r²SCAN gives Hf2CAs (P63/mmc) a reflectivity at 450 nm of 39 %, a reflectivity at 550 nm of 40 %, a reflectivity at 633 nm of 43 % and a reflectivity at 650 nm of 43 %.
r²SCAN gives Zn12RuMg6 (R-3) a reflectivity at 450 nm of 69 %, a reflectivity at 550 nm of 72 %, a reflectivity at 633 nm of 73 % and a reflectivity at 650 nm of 73 %.
r2SCAN+rVV10 predicts that NiGe4 (P4/mmm) has a reflectivity at 450 nm of 63 %, a reflectivity at 550 nm of 68 %, a reflectivity at 633 nm of 65 % and a reflectivity at 650 nm of 66 %.
r²SCAN predicts that Au6HfY2 (C2/m) has a reflectivity at 450 nm of 43 %, a reflectivity at 550 nm of 51 %, a reflectivity at 633 nm of 50 % and a reflectivity at 650 nm of 50 %.
r²SCAN predicts that Ag4MgSc (C2/m) has a reflectivity at 450 nm of 48 %, a reflectivity at 550 nm of 48 %, a reflectivity at 633 nm of 55 % and a reflectivity at 650 nm of 56 %.
r²SCAN predicts that VW4Cr3 (P4/mmm) has a reflectivity at 450 nm of 57 %, a reflectivity at 550 nm of 57 %, a reflectivity at 633 nm of 57 % and a reflectivity at 650 nm of 57 %.
r²SCAN predicts that ZrTi2ZnN (P4/mmm) has a reflectivity at 450 nm of 55 %, a reflectivity at 550 nm of 53 %, a reflectivity at 633 nm of 52 % and a reflectivity at 650 nm of 52 %.
r²SCAN gives Sr5Rh2Bi (I4/mcm) a reflectivity at 450 nm of 43 %, a reflectivity at 550 nm of 39 %, a reflectivity at 633 nm of 40 % and a reflectivity at 650 nm of 39 %.
r²SCAN predicts that GaPdCoTi (F-43m) has a reflectivity at 450 nm of 47 %, a reflectivity at 550 nm of 50 %, a reflectivity at 633 nm of 48 % and a reflectivity at 650 nm of 47 %.
r²SCAN predicts that Au3SrBa (Cmcm) has a reflectivity at 450 nm of 40 %, a reflectivity at 550 nm of 44 %, a reflectivity at 633 nm of 47 % and a reflectivity at 650 nm of 48 %.
r²SCAN predicts that AgAl6 (R-3) has a reflectivity at 450 nm of 85 %, a reflectivity at 550 nm of 83 %, a reflectivity at 633 nm of 81 % and a reflectivity at 650 nm of 80 %.
r²SCAN predicts that Ti2TaAu (P4/mmm) has a reflectivity at 450 nm of 49 %, a reflectivity at 550 nm of 54 %, a reflectivity at 633 nm of 57 % and a reflectivity at 650 nm of 58 %.